revPBE gives the (11-20) surface plane of Cd3SSeTe [#156] (4.3 Å film) an E_vac − E_VBM of 5.6 eV.
hybrid DFT (HSE06) gives a Br atom occupying a Se lattice site in a sheet of Al2SeS (1 in 9) (remark: doubtful) an E_vac − E_VBM of 4.1 eV.
DFT (LDA) predicts that a two-dimensional structure of SnSe has an E_vac − E_VBM of 4.4 eV.
PBE+D3(BJ) gives a sheet of Sb2SeTe2 [R3m] (1 layer) (remark: doubtful) an E_vac − E_VBM of 5.4 eV.
DFT-PBE predicts that a (001)-oriented film of MgZnO2 (about 9 Å thick ({100} on the underlying cubic axes), with Sn for the outermost Zn) has an E_vac − E_VBM of 4.5 eV.
DFT-PBE gives the (10-11) surface plane of GaInO3 [#148] (8.6 Å film) an E_vac − E_VBM of 6.4 eV.
DFT-PBEsol predicts that the (11-20) surface plane of Mg2STe [#156] (10.7 Å film) has an E_vac − E_VBM of 5.7 eV.
DFT-PBEsol predicts that the (010) surface plane of Y2HfGeO7 [#8] (13.9 Å film) has an E_vac − E_VBM of 5.7 eV.
DFT-PBE predicts that the (100) surface of beta-Ga2O3 [C2/m] (18.2 Å film) has an E_vac − E_VBM of 7.0 eV.
DFT-PBE predicts that the (11-20) surface of Ga3Al2P2As3 [R3m] (8.0 Å film) has an E_vac − E_VBM of 5.2 eV.
HSE06@PBE predicts that the (100) surface of Na5Cl3I2 [C2/m] (12.3 Å film) has an E_vac − E_VBM of 7.3 eV.
DFT-PBEsol predicts that the (110) surface plane of argutite (GeO2) (9.4 Å film) has an E_vac − E_VBM of 7.7 eV.